Computed values

NiCl$_{2}$ + CH$_{3}$CH$_{2}$I → Ni(C$_{2}$H$_{5}$)Cl$_{2}$I (gas phase, oxidative addition) by ωB97X-D3(BJ) (remark: spin-contaminated; a ground state's spin is unsure; a species has a lower, rearranged form) -> Hirshfeld charge on Ni in the product 0.21 e